Computed values

Within harmonic transition-state theory on r2SCAN+rVV10//rev-vdW-DF2, the elementary step HCOOH* → HCOO* + H* on Cl-covered Mo(110) with 8.9 preadsorbed Cl atoms per nm² (in-plane cell area 1.12 nm²) (remark: the same calculation in rev-vdW-DF2 missed its lab check on clean surfaces' barriers; the layer rearranges into a higher form than its reference, and a lower one may exist; any barrier to entering the layer is left out) is found to have a log10 γ (reaction probability per gas-phase collision with the surface, no blocking by the layer, 300 °C) of -3.9. the reaction Ru(tmm)(CO)3* → Ru(CO)3* + tmm* on Ru(0001) precovered with 10.1 H per nm² (1.59 nm² cell, tmm: trimethylenemethane) was studied in harmonic transition-state theory on optB88-vdW//rev-vdW-DF2 (remark: the same calculation in rev-vdW-DF2 missed its lab check on clean surfaces' barriers; the search may have missed a lower arrangement of the layer; DFT didn't follow the whole path; may be too fast, as any rise to the separated fragments isn't counted), where its log10 γ (reaction probability per gas-phase collision with the surface, no blocking by the layer, 300 °C) equals 0.0.